Simulation summary

compound	symmetry	functional	result
TaBa₃As₃O	Pnma	r2SCAN+rVV10	mean Bader charge (Ba) 1.41 e; mean Bader charge (Ta) 1.75 e; mean Bader charge (As) -1.55 e; mean Bader charge (O) -1.30 e
Sn₂AuZr	P4/mmm	r²SCAN	mean Bader charge (Zr) 1.37 e; mean Bader charge (Au) -0.99 e; mean Bader charge (Sn) -0.19 e
SnRuMg	Fdd2	r²SCAN	mean Bader charge (Mg) 1.58 e; mean Bader charge (Ru) -1.30 e; mean Bader charge (Sn) -0.28 e
PtPd₂Mg	Fm3̄m	r²SCAN	mean Bader charge (Mg) 1.62 e; mean Bader charge (Pd) -0.51 e; mean Bader charge (Pt) -0.61 e